Computed values

According to PBEsol ΔSCF on r²SCAN geometries, a Zr atom (bonded to 5 O at 1.95 to 2.23 Å and 1 N at 2.20 Å; 2.3 Å into the monoclinic ZrO2(010) from the electrode's outer plane) in a stack of monoclinic ZrO2(010) between TiN(001) electrodes (remark: atoms' shifts narrowly missed their lab check; one small model of the interface; the stack has a lower, rebuilt form; the stack's own moments are left out; a final state screened by an electron from the metal, up to 1 eV under the poorly screened one; the oxide's binding energies are probably too high) has a Zr 3d binding-energy shift from gaseous ZrF$_{4}$ (Fermi-level reference for the solid, vacuum-level reference for the gas) of -9.62 eV.